Calculated properties

DFT-PBEsol run on La-doped wurtzite AlN with La on 16.7% of cation sites, (0001) film, in-plane biaxial strain 0%, a single quasi-random Al40La8N48 configuration (remark: not checked against measurements) finished: longitudinal sound velocity v_33^D = 8.45 km s⁻¹
r2SCAN on HSE06 geometries run on monoclinic hafnium oxide, F-N pair (F(O)–N(O)), charge -1, spin 1/2, on the O site with 4 Hf at a mean 2.20 Å and the O site with 3 Hf at a mean 2.08 Å, about C1 symmetry, nucleus: F with 3 Hf at 2.17 to 2.29 Å, part of the defect, 2.17 Å from the atom with the most spin (remark: in a test radical the isotropic part was over 25% off the all-electron value) finished: ¹⁹F isotropic hfc constant = 20.3 MHz, anisotropic ¹⁹F hyperfine constant b (A∥ = a + 2b) = 6.35 MHz
RPBE//rev-vdW-DF2 run on RuO4* → RuO3* + O* on Ru(0001) (remark: this method puts whole depositions too far uphill) finished: reaction energy with each species adsorbed separately = -1.35 eV
DFT-r2SCAN run on H interstitial in an amorphous Ga-Zn mixed oxide (Ga:Zn = 1:5 by moles of metal), charge state -1, H bonded to Zn (1.56 Å), closest O 2.68 Å away from H (remark: a learned potential made the glass; this method's wavenumbers just missed their lab check) finished: maximum harmonic vibrational wavenumber of H = 1714 cm^-1, q_Bader(H) = -0.40 e